Computed values

## CH3C(CH3)CH3 adsorbed on Si-terminated tetragonal WSi2(112) precovered with 7.2 N per nm², 1.24 nm² cell
rev-vdW-DF2 results
remark: this method missed its lab check on clean surfaces; the surface itself rearranges
formation energy relative to CH4(g) and H2(g): 1.20 eV
adsorption energy relative to that on the clean surface (positive = destabilized): -0.01 eV

## Al(acac)(CH3) adsorbed on Al/Cu-terminated η2-CuAl(001) (axes b < c < a), acac: acetylacetonate
RPBE//rev-vdW-DF2 results
remark: the same calculation in rev-vdW-DF2 missed its lab check
formation energy relative to Al(s), CH4(g), H2O(g) and H2(g): 4.51 eV